Calculated properties

formula & symmetry & case & functional & remark & result \\
\hline
Si7C4Ge3 & R3 & neutral C vacancy (site 2 of 2), 42-atom cell, from the pure elements & HSE06 & doubtful: it includes the strain energy of another functional's geometry & formation energy 2.1 eV \\
ordered FeGa0.2Al0.8 & P4/mmm & (110) surface plane, 6.0 Å thick film & HSE06 & - & density of states within about 0.2 eV of the Fermi level 0.207 states/eV per atom; spin polarisation near the Fermi level 18.66 %; largest spin moment on one atom 2.890 μB \\
Al4AsSb3 & P3m1 & neutral Sb vacancy (site 2 of 3), 72-atom cell & PBEsol & doubtful: the moment doesn't fit the electron count, so bands are partly filled on this k-mesh & net spin moment of the cell 0.738 μB; largest spin moment on one atom 0.072 μB \\
HfNH & F-43m & As_N center, As doping level: 7.69% & HSE06 & - & lattice constant a 5.013 Å; mean distance from the doped site to its 4 nearest neighbours 2.487 Å; change in volume per atom 5.070 % \\
Mg3CaBa4Ge4 & Pm & - & PBEsol & doubtful: the gap is so narrow that the bands may be crossed or inverted & calculated band gap 0.1 eV \\
NbMo3S2Se6 & P-6m2 & - & r2SCAN & - & density of states within about 0.4 eV of the Fermi level 0.190 states/eV per atom \\
AlInTe3 & P2_1/c & (010) surface plane, 4.1 Å thick film & HSE12+SOC & - & calculated band gap 2.6 eV \\
In2Li2SiS6 & Cc & V_In (q = 0) center (site 2 of 2), 44-atom cell, chemical potentials of the pure elements & HSE06 & - & formation energy 4.5 eV \\
AlNi2Nb & P6_3/mmc & Cd_Al center, 1 out of 8 & HSE06 & doubtful: the average over energy may be far from the value at the Fermi level itself, and can even change the other way & density of states within about 0.4 eV of the Fermi level 0.350 states/eV per atom \\
CaKBrI2 & P2_1/m & (100) surface plane, 17.5 Å thick film & r2SCAN & - & surface energy 0.2 J/m2 \\
ordered Pb2SnSe1.5Te1.5 & P1 & Sn_Se (q = 0) center (site 1 of 3), 24-atom cell, chemical potentials of the pure elements & PET-OMAD-S (machine-learned potential) & - & formation energy 1.8 eV \\
Hg2CdS2Se & Cmc2_1 & (010) surface plane, 3.6 Å thick film & HSE06 & - & calculated band gap 2.0 eV \\
Al2Cu4TiSc & Fddd & Zr_Sc center, 1 out of 4 & HISS & - & density of states within about 0.4 eV of the Fermi level 0.247 states/eV per atom \\
V4Ag3CuO12 & Immm & - & r2SCAN & - & density 6.434 g/cm³; mean distance to the nearest neighbour 1.970 Å; lattice constant a 7.366 Å; lattice constant b 7.366 Å; lattice constant c 7.448 Å; mean distance from Cu to its 4 nearest neighbours 2.011 Å \\
Al3Ga2Ba3 & P6_3/mmc & Li_Ga center, 1 out of 8 & TM & doubtful: it includes the strain energy of another functional's geometry & substitution energy 1.3 eV \\
ZrY2O5 & C2/c & V_Y (q = 0) center, 32-atom cell, chemical potentials of the pure elements & HSE06 & - & formation energy 14.0 eV \\